Computed values

MgBePH [P3m1] was studied in DFT (r2SCAN), where its cell length a equals 3.575 Å, its lattice parameter c equals 4.375 Å, its crystal density equals 2.239 g/cm³ and its nearest-neighbor distance averaged over all atoms equals 1.807 Å.
Within WC, Cs₂MnF₂Cl₄ [I4/mmm] is found to have a largest single-site spin moment (m_max) of 2.749 μ_B.
Within hybrid DFT (HSE06), InAlBP₃ [Pmn2₁] (remark: doubtful: it includes the strain energy of another functional's geometry) is found to have a ΔH_f of -0.29 eV per atom.
Within DFT-PBEsol, Mn₄C₅ [I4/m] is found to have a ΔH_f of 0.54 eV per atom.
Within HISS, Pd₂AuIn₄ [C2/m] is found to have a calculated E_gap of 0.00 eV.
Within DFT (r2SCAN), TaAl₂ [Cmmm] is found to have a cell length a of 3.912 Å, a b of 12.30 Å, a lattice parameter c of 3.968 Å, a crystal density of 8.169 g/cm³ and a nearest-neighbor distance averaged over all atoms of 2.721 Å.
Within hybrid DFT (HSE06), SiSn [Imm2] (-4.5% axial strain along [001] at fixed cross-section) is found to have a calculated minimum direct band gap of 0.196 eV.
NaCd₂GaO₄ [I-42m] was studied in DFT-PBEsol, where its effective mass of electrons equals 0.19 m₀.
Within DFT-PBEsol, In₂BiSbS₆ [Pmn2₁] is found to have an aggregate compressional wave velocity V_P of 3.327 km s⁻¹, a shear sound speed (polycrystalline) of 1.784 km s⁻¹ and a Debye temperature (elastic) of 207.3 K.
Within DFT (r2SCAN), Ag₁₀PtAu [Fmmm] (biaxially strained by +1.5% in the (100) plane) is found to have a cell length a of 5.652 Å, a b of 8.408 Å, a lattice parameter c of 17.53 Å, a crystal density of 11.73 g/cm³, a nearest-neighbor distance averaged over all atoms of 2.826 Å and a shortest center-to-vertex distance in the Au coordination polyhedron of 2.826 Å.
Within PET-OMat-S (machine-learned potential), Ta₂NbMo₃C₃ [P3m1] (remark: without LO-TO splitting) is found to have an ω_max(Γ) of 634 cm-1.
Ca₄Pd₄ZnHg [C2/m] was studied in PET-OMat-S (machine-learned potential), where its atomic volume equals 22.6 A^3/atom.
LiSr2CuO4 [P4/mmm] was studied in DFT-PBEsol, where its bulk modulus K equals 101 GPa.
Within DFT-PBEsol, Ba2ZrTaO6 [P4/mmm] is found to have a min. optical phonon freq. at Γ (imag. as negative) of 82.17 cm-1, a phonon-induced electrical resistivity parallel to the basal plane at 300 K of 18.20 μΩ cm, a c-axis electron-phonon resistivity at 300 K of 17.74 μΩ cm, a λ_e-ph of 0.221 and an electron mean free path (EMFP) at 300 K of 12.65 nm.
Tl₂ICl [Amm2] (biaxially strained by +0.5% in the (001) plane) was studied in rVV10, where its cell length a equals 5.066 Å, its b equals 4.562 Å, its lattice parameter c equals 12.49 Å, its crystal density equals 6.573 g/cm³, its nearest-neighbor distance averaged over all atoms equals 3.160 Å and its shortest center-to-vertex distance in the Tl coordination polyhedron equals 3.008 Å.
Within DFT (r2SCAN), CdZnSSe [R3m] (uniaxial strain ∥ [0001]: -1.5%) is found to have a cell length a of 4.065 Å, a lattice parameter c of 20.00 Å, a crystal density of 5.026 g/cm³, a nearest-neighbor distance averaged over all atoms of 2.451 Å, a shortest center-to-vertex distance in the Se coordination polyhedron of 2.426 Å and a longest Se bond length in the first coordination shell of 2.588 Å.